Computed values

With LDA, we obtain for a (001) superlattice of anatase TiO2 and GeO2 (3 and 1 cation planes in turn, stress-free, space group P-4m2, the ideal anatase cell's axes a ≤ b) (remark: the same calculation in r2SCAN+rVV10 missed its lab check) a soft-mode frequency along a of 264 cm-1, a soft-mode frequency along b of 264 cm-1, a soft-mode frequency along c of 392 cm-1, a soft-mode share of the ionic permittivity along a of 0.40, a soft-mode share of the ionic permittivity along b of 0.40 and a soft-mode share of the ionic permittivity along c of 0.10.
With r2SCAN-D4//ωB97X-D3(BJ), we obtain for the gas-phase dissociative electron attachment e⁻ + c-Si6H12 → H11Si6⁻ (SMILES [SiH]1[SiH2][SiH2][SiH2][SiH2][SiH2]1) + H (parent molecule: cyclohexasilane) (remark: not checked against measurements) a thermochemical threshold energy at 0 K of 1.10 eV.
With transition-state theory on optB88-vdW//r2SCAN+rVV10, we obtain for the reaction [C2H5S]* + HfCp(NMe2)3 → NMe2* + [C2H5S]Hf(C5H5)(NMe2)2 (HfCp(NMe2)3 = (cyclopentadienyl)tris(dimethylamido)hafnium) at a full inhibitor layer of ethanethiol (bound by EtSH + OH* → C2H5S* + H2O; 3.3 per nm²), less one molecule per cell, on amorphous HfO2 with 6.7 OH per nm² (1.19 nm² cell, gas at 10 Pa) (remark: not checked against measurements; a lower path may exist; from a constrained structure, not a true saddle; one patch of a glass that a learned potential made; the products lie above the transition state; the separated products may be too high; with estimated vibrations) a log10 of the net rate per site in s⁻¹, ignoring competing reactions (150 °C) of -4.4, a log10 of the net rate per site in s⁻¹, ignoring competing reactions (250 °C) of -3.6 and a log10 of the net rate per site in s⁻¹, ignoring competing reactions (350 °C) of -4.2.
Calculations on the reaction Mo(CO)6 → MoC6O6(NH2)* (in which the surface's Si-N bond parts, with what it took from the surface in brackets) at a full inhibitor layer of HCOOH (bound by HCOOH + NH2* → CHO2* + NH3; 4.3 per nm²), less one molecule per cell, on amorphous Si3N4 surface with 4.3 NH2 nm⁻² and 4.3 NH nm⁻² (1.16 nm² supercell, gas pressure 10 Pa) with transition-state theory on HSE06-D3(BJ)//r2SCAN+rVV10 (remark: not checked against measurements; an unconfirmed saddle; its edge-sharing tetrahedra may be unusually reactive; one patch of a glass that a learned potential made; the slab has a lower form; with estimated vibrations) yield a log10 of the net rate per site in s⁻¹, ignoring competing reactions (150 °C) of -9.3, a log10 of the net rate per site in s⁻¹, ignoring competing reactions (250 °C) of -7.9 and a log10 of the net rate per site in s⁻¹, ignoring competing reactions (350 °C) of -7.1.
Calculations on the reaction in which peracetic acid oxidizes the Ge–Si bond of the SiGe model cluster Ge(SiH3)2(OH)–SiH3 in water (reactants plus 3 explicit H2O, etchant conc. 1 M, multistep oxidative route) with LC-ωPBE-D3(BJ)/SMD//B3LYP-D4 (remark: this method missed its lab check; the vibrations don't confirm a saddle; ωB97M-V's barriers for Ge and SiGe are far above those from measured etch rates) yield a Gibbs energy barrier at 25 °C (largest rise from the reactants or any minimum reached first) of 88.9 kJ/mol and a log10 of the Eyring rate per bond in s⁻¹ (25 °C, 1 mol/L of etchant) of -2.8.
Calculations on the etch step (*Si)SiF3 → *SiF + SiF2(g) (SiF2 leaving; once the site has reacted with 2 F2) on Si(100)-(2×1), with one F on each dimer atom (1.18 nm² cell) with RPBE//r2SCAN+rVV10 (remark: not checked against measurements) yield a reaction energy (to the adsorbed products, before desorption) of 1.60 eV.
Calculations on an O atom (bonded to 1 In and 2 Zn; to 2 In and 2 Zn without the defect; 3.11 Å from the defect) at an O vacancy holding two H (charge +2; as one H on metal and a hydroxyl; the missing O was bonded to 1 In and 3 Zn; nearest metals Zn at 1.7 Å, Zn at 2.2 Å, Zn at 2.2 Å, In at 2.5 Å and Zn at 3.0 Å) in amorphous InGaZnO_x (In/Ga/Zn molar ratio 2/1/3) with LAK on r2SCAN geometries (remark: such values missed their lab check; a learned potential made the glass) yield a quadrupole coupling C_Q of ¹⁷O of -3.46 MHz.
With transition-state theory on r2SCAN+rVV10, we obtain for CF3COOH adsorbed on amorphous Al2O3 surface with an OH density of 7.2 nm⁻² (1.11 nm² supercell) (remark: not checked against measurements; one patch of a glass that a learned potential made; the slab has a lower form) a Arrhenius activation energy of molecular desorption (250 °C) of 1.38 eV, a log10 of the prefactor of molecular desorption in s⁻¹ (250 °C) of 18.3, a log10 of the rate constant of molecular desorption in s⁻¹ (150 °C) of 1.9, a log10 of the rate constant of molecular desorption in s⁻¹ (250 °C) of 5.0, a log10 of the rate constant of molecular desorption in s⁻¹ (350 °C) of 7.1 and a log10 of the rate constant of molecular desorption in s⁻¹ (450 °C) of 8.6.
Calculations on tricarbonyl(trimethylenemethane)ruthenium adsorbed on a full inhibitor layer of butylphosphonic acid (bound by BuPO3H2 → PC4H10O3* + ½ H2; 5.6 per nm²), less one molecule per cell, on pristine TiN(100) (1.78 nm² supercell) with transition-state theory on r2SCAN+rVV10 (remark: not checked against measurements; with estimated vibrations) yield a log10 of the rate constant of molecular desorption in s⁻¹ (150 °C) of 12.5.
Calculations on an O atom (bonded to 4 Zn at 1.89 to 2.05 Å) in In-Zn-O in the amorphous phase (In:Zn at. ratio 1:3) (pristine, quenched model 2) with LAK on r2SCAN geometries (remark: such values missed their lab check; a learned potential made the glass) yield a quadrupole coupling C_Q of ¹⁷O of 3.15 MHz.
With ωB97X-D3(BJ), we obtain for the gas-phase ligand-exchange reaction WOF4 + AlH(CH3)2 → WH(O)F3 + Al(CH3)2F a reaction entropy at 298 K and 1 bar of 18.7 J/(mol K) and a zero-point contribution to the reaction enthalpy of 4.3 kJ/mol.
With PBEsol ΔSCF on HSE06 geometries, we obtain for an O atom (bonded to 2 Si at 1.63 to 1.64 Å with an angle of 147°; 2.7 Å from the defect's centre; 2.7 Å into the amorphous Si4O5N2 from the interface) at a Si dangling bond (backed by three Si, a model of the Pb1 centre) with added OH (charge 0; 0.1 Å into the amorphous Si4O5N2 from the interface) in a stack of Si4O5N2-covered Si(001) (remark: atoms' shifts narrowly missed their lab check; one small model of the interface) a core-level O 1s binding-energy shift (relative to the same atom without the defect) of 0.38 eV, an initial-state part of the O 1s shift (relative to the same atom without the defect) of 0.44 eV and a final-state (screening) part of the O 1s shift (relative to the same atom without the defect) of -0.06 eV.